* zircon LuVO4: GW (G0W0 from r2SCAN) theoretical band-gap energy 5.12 eV; vs measured: band gap 3.8 eV (single crystal)
* Mg4ZrN4 in P-1: HSE06 theoretical band-gap energy 2.41 eV
* CoTeO3 in Pnma: r2SCAN theoretical band-gap energy 1.50 eV
* KLiSe in P4/nmm: HSE06 theoretical band-gap energy 3.62 eV
* LiTiVO4 in Imma: r2SCAN+U theoretical band-gap energy 1.08 eV
* Cu3AsTe4 in I-42m: HSE06 with spin-orbit coupling theoretical band-gap energy 0.00 eV
* Hf3TiC4 in Pm-3m: r2SCAN theoretical band-gap energy 0.00 eV
* Ga2GeO5 in P-1: HSE06 theoretical band-gap energy 4.67 eV
* MgGeAs2 in I-42d: HSE06 theoretical band-gap energy 1.51 eV
* Sr2SF2 in P-3m1: r2SCAN theoretical band-gap energy 3.91 eV
* Sr2Se3 in P-1: HSE06 theoretical band-gap energy 1.89 eV
* CaLa2Ag4Zn2Al5 in Immm: r2SCAN theoretical band-gap energy 0.00 eV
* Li4Ca(BO3)2 in Pnnm: HSE06 theoretical band-gap energy 6.65 eV
* CaAu3Si in P4/nmm: r2SCAN theoretical band-gap energy 0.00 eV
* RbErS2 in R-3m: r2SCAN+rVV10 (remark: 4f levels left out) theoretical band-gap energy 2.63 eV
* SrMn4O8 in C2/m: HSE06 theoretical band-gap energy 2.71 eV
* LaN2 in C2/c: HSE06 theoretical band-gap energy 0.00 eV
* Pb3AsI3 in P21/m: HSE06 theoretical band-gap energy 0.93 eV
* SiPo in R3m: HSE06 theoretical band-gap energy 0.00 eV
* MgCrO4 in C2/m: HSE06 theoretical band-gap energy 3.78 eV
* PdCrO4 in Cmmm: r2SCAN theoretical band-gap energy 0.23 eV
* KIF4 in I4/mcm: HSE06 theoretical band-gap energy 4.50 eV
* MgTiRh in P4/nmm: r2SCAN theoretical band-gap energy 0.00 eV
* Ga2SnTe in I-42d: HSE06 theoretical band-gap energy 0.70 eV